Simulation summary

## monoclinic Al3GaPSb3 (space group Pm)
LDA results
mean electron mass: 0.17 m_e

## tetragonal Mg2Cs2PAs (space group P4mm)
PBEsol results
mean electron mass: 0.40 m_e

## monoclinic BiTl2YSeS3 (space group Pm)
PBEsol results
mean electron mass: 0.25 m_e

## rhombohedral Sn2HfS3Se3 (space group R3)
rVV10 results
mean electron mass: 0.50 m_e

## RbInS2 (space group I-4m2)
mBJ results
mean electron mass: 0.36 m_e

## tetragonal Sc2Ca2O5 (space group P4/mmm)
BLYP results
mean electron mass: 0.80 m_e

## trigonal MgRaSbH (space group P3m1)
r2SCAN results
mean electron mass: 0.29 m_e

## monoclinic Mg4SbPN6 (space group Cm)
HSE06 results
mean electron mass: 0.33 m_e

## Zr2TiS3Se3 (space group R3)
r²SCAN+rVV10 results
mean electron mass: 0.66 m_e

## Sr3In2O5Se (space group P4/mmm)
PBEsol results
mean electron mass: 0.19 m_e

## orthorhombic Zr2Na2RbCsO6 (space group Amm2)
r²SCAN+D3(BJ) results
mean electron mass: 0.56 m_e

## SrGe4O9 (space group C2)
HSE06 results
mean electron mass: 0.35 m_e

## tetragonal CuNa4RbO2Se (space group P4/mmm)
PBEsol results
mean electron mass: 0.56 m_e

## Cs2AgRhCl6 (space group Fm-3m)
r2SCAN results
mean electron mass: 0.46 m_e

## monoclinic ZrKO3 (space group C2/m)
vdW-DF-cx results
mean electron mass: 1.02 m_e

## trigonal Zn3Hg2Cd3S8 (space group P3m1)
r2SCAN results
mean electron mass: 0.14 m_e

## monoclinic PtS2O8 (space group C2/m)
SCAN+rVV10 results
remark: doubtful: it relaxed to a cell whose proportions differ from the given one's by over 8%
mean electron mass: 2.05 m_e

## trigonal InCsTe (space group P3m1)
r2SCAN results
mean electron mass: 0.37 m_e

## tetragonal Na2KCsTe2 (space group P4mm)
MS0 results
mean electron mass: 0.27 m_e

## ZnAu2GeS2Se2 (space group C2)
r2SCAN results
mean electron mass: 0.34 m_e

## monoclinic W4SeTe7 (space group Cm)
r²SCAN+rVV10 results
mean electron mass: 0.59 m_e

## orthorhombic Rb2AsPSe6 (space group Imm2)
r2SCAN results
mean electron mass: 0.38 m_e

## hexagonal SnBaTeO6 (space group P-6c2)
r²SCAN+D3(BJ)-ATM results
mean electron mass: 0.47 m_e

## monoclinic TlK2CsF4 (space group Cm)
PBEsol results
mean electron mass: 0.83 m_e

## tetragonal KLi2NaI4 (space group I-42m)
PBEsol results
mean electron mass: 0.36 m_e

## Pb4O2F2IBr (space group Cmm2)
r²SCAN+rVV10 results
mean electron mass: 0.32 m_e

## tetragonal B7N5P2 (space group I-4m2)
LDA results
mean electron mass: 0.83 m_e

## triclinic Cd2Mg4TeSe5 (space group P1)
WC results
mean electron mass: 0.16 m_e

## orthorhombic AlGaNP (space group Pmn21)
HSE06 results
mean electron mass: 0.19 m_e

## monoclinic ZnHgMgTe3 (space group Cm)
HISS results
mean electron mass: 0.13 m_e

## Ga4Se2TeS3 (space group P1)
BLYP results
mean electron mass: 0.19 m_e

## MgCu2Se2 (space group R-3m)
PBEsol results
remark: doubtful: the gap is so narrow that the bands may be inverted
mean electron mass: 0.03 m_e